AM05 run on Ca2GaIr2Si in P4mm, Y substituting for Ca (Y_Ca) (8-fold site), 1 in 8 finished: DOS within ~0.4 eV of E_F = 0.450 states/eV per atom
PBEsol run on SrAgSi in I-4m2, neutral Si-on-Ag antisite, 30-atom cell finished: DOS within ~0.4 eV of E_F = 0.493 states/eV per atom